Simulation summary

| formula | symmetry | case | functional | remark | energy of substitution [eV] |
|---|---|---|---|---|---|
| monoclinic scandium vanadate | C2/c | In<sub>V</sub> center, substituted fraction x = 1/4 | r2SCAN meta-GGA | doubtful: two programs disagree under PBEsol | 7.25 |
| trigonal W<sub>2</sub>Mo<sub>4</sub>C<sub>5</sub>Si | P3m1 | Sn<sub>Si</sub> center, substituted fraction x = 1/4 | rev-vdW-DF2 | doubtful: it includes the strain energy of another functional's geometry | 2.61 |